Computed values

Task: estimate the HSE result for Li on Ga's site next to Sc on Ga's site in wurtzite GaN (space group P63mc) (net spin 2 μB at charge 0 and 1 μB at charge -1) (remark: the spin is unsure; such values missed their lab check).
Answer: effective mode energy in charge state 0, one-dimensional 0/-1 configuration coordinate 34 meV, reorganization energy in charge state -1, from the optimized geometry of charge state 0 0.65 eV, HR factor, q = -1, starting at the q = 0 geometry 14 and effective mode energy in charge state -1, one-dimensional 0/-1 configuration coordinate 42 meV

Q: What does HISS give for the Ge-In pair (Ge_Si–In_Si) in diamond cubic elemental silicon (space group Fd-3m) (net spin 1 μB at charge 0 and 0 μB at charge -1) (remark: such values missed their lab check)?
A: The effective mode energy in charge state 0, one-dimensional 0/-1 configuration coordinate is 23 meV, the reorganization energy in charge state -1, from the optimized geometry of charge state 0 is 0.19 eV, the HR factor, q = -1, starting at the q = 0 geometry is 6.7, the effective mode energy in charge state -1, one-dimensional 0/-1 configuration coordinate is 29 meV and the 0 K emission peak width (FWHM) for capture of a CBM electron by the 0 charge state is 0.17 eV.